Sr2AsI, (11-20) film, about 9 Å thick (on the ordered crystal's own axes), with P for the outermost As by GGA-PBEsol -> valence band maximum below the vacuum level 3.45 eV
La6PtSe5 (space group #12), (010) slab, 6.4 Å slab by r2SCAN+SOC -> CBM depth below vacuum 2.57 eV